PBEsol ΔSCF on HSE06 geometries run on SiO₂/Si₀.₅Ge₀.₅(001) system with the in-plane lattice parameter fixed to that of Si, Si atom (bonded to 3 O at 1.61 to 1.63 Å and 1 Si at 2.32 Å; 0.5 Å into the Si0.5Ge0.5 from the interface) in a stack (remark: atoms' shifts narrowly missed their lab check; one small model of the interface; the alloy is an ordered stand-in; the frozen core made Si's shifts 12% too large in test molecules) finished: Si 2p binding energy shift relative to the average inside the Si₀.₅Ge₀.₅ layer = 1.95 eV, initial-state (IS) term of the Si 2p core-level shift (CLS) with the mean line inside the Si₀.₅Ge₀.₅ set to zero = 0.76 eV, final-state (relaxation) component of the Si 2p chemical shift referenced to the mean peak position inside the Si₀.₅Ge₀.₅ = 1.19 eV
rev-vdW-DF2 run on Si₃H₈* + F* → SiH₃SiH₂SiH₂* + HF* on the Si-terminated IrSi(011) surface (b < a < c) (remark: not checked against measurements; an adsorbate has partly split) finished: reaction energy relative to isolated adsorbed species, without coadsorbate interactions = -0.46 eV